Calculated properties

We ran r²SCAN+rVV10 on Sn(NMe2)4 adsorbed on bare rutile TiO2(110) (molecular adsorbate, areal density 0.87 nm⁻²) (remark: at best metastable, as a reacted form is lower in r2SCAN+rVV10) and found that its shortest bond from adsorbate N to surface Ti is 2.37 angstrom, its largest change in Sn-N bond length on adsorption is 0.126 angstrom, its largest change in C-N bond length on adsorption is 0.032 angstrom and its largest change in C-H bond length on adsorption is -0.011 angstrom.